First-principles data

[HSE06 on r2SCAN+rVV10 geometries] layered hexagonal phase of AlN containing magnesium at 8.33% and titanium at 8.33% of the cation sites, constrained to stay flat, +1% biaxial strain relative to the wurtzite phase's (0001) plane, one Al40Mg4Ti4N48 SQS cell (remark: not checked against measurements): VBM relative to the wurtzite film's VBM (anion-aligned) = 1.05 eV, ΔE_c (conduction-band edge minus that of the wurtzite film, anion-referenced) = 0.12 eV
[optB86b-vdW on r2SCAN geometries] W (tungsten) [Pm-3n, no. 223], vacancy-mediated Li diffusion, W-site substitutional–vacancy pair, vacancy also on the W site (remark: the same calculation in r2SCAN missed its lab check on differences between solutes): Q with thermal equilibrium vacancies = 5.85 eV, Q at fixed vacancy concentration = 2.24 eV
[r2SCAN+rVV10] MnCl2(10-14), reaction Mn* + 2 Cl* + 2 PEt3(g) → Mn vacancy + MnCl2(PEt3)2(g) at a top Mn atom (originally bonded to 5 Cl), 1.58 nm² cell (remark: not checked against measurements): energy change of the overall reaction per etched atom = 0.32 eV
[ωB97M-V//r2SCAN+rVV10] ScF3(100) at its sixfold site, reaction ScI* + 2 F* → Sc vacancy + ScF2I(g) at a top Sc atom (originally bonded to 6 F), 1.62 nm² cell (remark: not checked against measurements; includes a rearrangement of the surface; the vacancy's form may be peculiar to r2SCAN+rVV10): desorption energy of the etching product = 4.82 eV
[optB88-vdW//rev-vdW-DF2] bond-breaking step HCOOH* → HCOO* + hydrogen adatom on ruthenium (10-15) with a preadsorbed C2H5 density of 5.9 nm⁻², supercell area of 1.35 nm² (remark: the same calculation in rev-vdW-DF2 missed its lab check on clean surfaces' barriers; the layer has a lower arrangement that the search missed; the layer rearranges into a higher form than its reference, and a lower one may exist; the search may have missed a lower arrangement of the layer): ΔΔE_TS (covered − clean, each vs. gas phase) = 0.61 eV
[r2SCAN] θ-alumina [C2/m, no. 12], H–N complex (H_{i}–N_{O}), charge 0, at a 3-fold site of O, Cs symmetry, atom: the defect's H, with 1 N as neighbours: length of the H...O contact with the closest acceptor toward which N-H is directed = 2.22 Å, N···O distance to the nearest acceptor that the N–H bond points toward = 3 Å, donor–hydrogen–acceptor angle for N–H and the nearest acceptor it faces (O) = 133 degrees
[r2SCAN] In2O3 (Ia-3) with Lu on 1.56% of the In sites (4.8×10²⁰ cm⁻³), periodic array of neutral dopants, site beside 6 O, at the undoped r2SCAN lattice, site symmetry 2, no spin-orbit coupling (remark: not checked against measurements; another form is close in energy, and other methods may prefer it): free-carrier-to-dopant ratio n_free/N_dop (carriers in host bands) = 0.00
[r2SCAN on HSE06 geometries] zinc-blende gallium arsenide [F-43m, no. 216], vacancy–C complex (Vac_{As}–C_{As}), charge -1, spin 1/2, about C1 symmetry, nucleus: Ga with 3 As at 2.50 to 2.65 Å and 1 Ga at 2.84 Å, 3.51 Å from the atom with the most spin (remark: this charge is never the stable one; the isotropic part lacks core polarization; in a test radical the isotropic part was over 25% off the all-electron value): isotropic hyperfine parameter a(⁶⁹Ga) = 206 MHz, Ga-69 dipolar hyperfine constant A_dip (A∥ = A_iso + 2A_dip) = 10.5 MHz
[harmonic transition-state theory on rev-vdW-DF2] dissociation of adsorbed CH3OH into adsorbed CH3O and H on Ir(100) (remark: this method missed its lab check on barriers): log10(k_f/s⁻¹) at 200 °C = 9.1, log10(k_f/s⁻¹) at 300 °C = 9.7, log10(k_f/s⁻¹) at 400 °C = 10.1, log10(k_rev/s⁻¹) at 300 °C, per site at unit coverages = 5.3, log10 of the reactive sticking probability at 300 °C = -0.5
[r2SCAN+rVV10] single Cu adatom at a densely packed step edge of Nb(110) (remark: the program warned about an electronic state; the slab's magnetism may be an artefact): E_step − E_terrace (adatom at the lower step edge) = -0.495 eV
[HSE06 on r2SCAN geometries] amorphous In-Zn oxide (In:Zn = 2:1), O atom (bonded to 4 In; 3.42 Å from the defect) at interstitial H (charge -1; as a hydroxyl; nearest metals In at 2.4 Å, In at 2.7 Å, In at 2.7 Å, In at 2.8 Å and Zn at 2.8 Å) (remark: such values missed their lab check; a learned potential made the glass; the structure isn't a minimum in HSE06; it may ionize in a larger cell; metals trap two of the electrons, and in HSE06 such forms are almost never as stable as charge +1): electric quadrupole coupling constant C_Q of the O-17 nucleus = 3.38 MHz
[optB88-vdW on rev-vdW-DF2 geometries] bare (001) surface of the monoclinic polymorph of WO3, ordered monolayer of the carboxylic acid C12H25NO2 (R-COOH → RCOO* + H*, R = 11-aminoundecyl, H* on a surface anion), 1.84 molecules per square nanometre, with 1 in the computational cell (remark: not checked against measurements; protons moved, so the layer isn't quite the equation's product): reaction energy per molecule relative to the uncoated surface and gas-phase molecules (negative = favorable) = -2.60 eV